DFT results

formula  system  method  remark  E_th (thermochemical, 0 K) [eV]
gas-phase ion-pair formation e⁻ + GeH3(iPr) → GeH3⁻ + iPr⁺ + e⁻  -  r2SCAN-D4//ωB97X-D3(BJ)  not checked against measurements  8.57
dissociative electron capture by gaseous ZrH2F2 to give ZrH2F⁻ and atomic fluorine  -  CCSD(T)//ωB97X-D3(BJ)  not checked against measurements; a ground state's spin is unsure  6.23
gas-phase dissociative ionization e⁻ + HfF4(py) → HfF3(py)⁺ + F + 2 e⁻  py: pyridine  B2GP-PLYP-D3(BJ)//ωB97X-D3(BJ)  not checked against measurements  12.18
the gas-phase dissociative ionization e⁻ + RuF(CO)3 → Ru(CO)3⁺ + F + 2 e⁻  -  ωB97M-V//ωB97X-D3(BJ)  not checked against measurements  11.53